Computed values

PBEsol predicts that Sc2TiGaC (space group P4/mmm) has a second-order elastic constant C33 of 309.8 GPa, a second-order elastic constant C44 of 91.08 GPa, a Poisson's ratio (Hill) of 0.184, a speed of sound (longitudinal, polycrystalline) of 7.523 km/s, an aggregate shear-wave velocity VS of 4.680 km/s and a Debye temperature from elastic wave velocities of 607.7 K.